WC run on CaFe2SiP (space group #107) (remark: doubtful: it includes the strain energy of another functional's geometry) finished: formation energy from the elements = -0.7 eV per atom
LDA run on tolbachite (CuCl2), sheet, 1 layer thick (remark: doubtful: it includes the strain energy of another functional's geometry) finished: formation energy from the elements = -0.6 eV per atom
HSE06 run on Ga7N3SbAs3 (space group #146) finished: formation energy from the elements = -0.2 eV per atom
PBEsol run on CsCo3O6 (space group #12) finished: formation energy from the elements = -1.3 eV per atom
PBEsol run on CoPt2Cu (space group #160) finished: formation energy from the elements = 0.0 eV per atom
r²SCAN run on Sc6AsP2Sb2Bi (space group C2/m) finished: formation energy from the elements = -1.3 eV per atom
HSE06 run on In4GaPAs4 (space group Cm) finished: formation energy from the elements = -0.4 eV per atom
HSE06 run on In4AlAs3Sb2 (space group Cm) (remark: doubtful: it includes the strain energy of another functional's geometry) finished: formation energy from the elements = -0.3 eV per atom
PBEsol run on Ba2Au6Ge3 (space group #189) finished: formation energy from the elements = -0.5 eV per atom
rev-vdW-DF2 run on Nb3Ga2C (space group #213) (remark: doubtful: it includes the strain energy of another functional's geometry) finished: formation energy from the elements = -0.5 eV per atom
r2SCAN+SOC run on ThAsS (space group #129) (remark: doubtful: it includes the strain energy of another functional's geometry) finished: formation energy from the elements = -1.8 eV per atom
optPBE-vdW run on Y6Pd4MgGa (space group #139) finished: formation energy from the elements = -0.7 eV per atom